First-principles data

1. reaction Mo((CH3)3CN)2(N(CH3)2)2* → Mo((CH3)3CN)2(CH3NCH2)(N(CH3)2)* + H* on Mo(110) precovered with 2.3 (CH3)3CN per nm², surface cell area 1.75 nm²: optB88-vdW//rev-vdW-DF2 (remark: the same calculation in rev-vdW-DF2 missed its lab check on clean surfaces' barriers) activation barrier from the adsorbed reactant 0.43 eV, energy of the transition state relative to the gas-phase reactant -1.30 eV, energy of the transition state less that on the clean surface, both relative to the gas 2.90 eV